First-principles data

When S trapped at a vacancy of Si in TaSi2 (P6222) is calculated with r2SCAN (remark: not checked against measurements), the log₁₀(N_vac/N_host) for a trapped S fraction of 0.5 at T = 100 °C is -83.6, the log₁₀(N_vac/N_host) for a trapped S fraction of 0.5 at T = 400 °C is -46.3 and the log₁₀(N_vac/N_host) for a trapped S fraction of 0.5 at T = 800 °C is -29.1.
We ran r2SCAN on S at a vacancy trap on the C sublattice of CTa (No. 225) (remark: not checked against measurements; the small cell strains the interstitial, raising its energy) and found that its log₁₀(N_vac/N_host) for a trapped S fraction of 0.5 at T = 100 °C is -78.8, its log₁₀(N_vac/N_host) for a trapped S fraction of 0.5 at T = 400 °C is -43.3 and its log₁₀(N_vac/N_host) for a trapped S fraction of 0.5 at T = 800 °C is -26.9.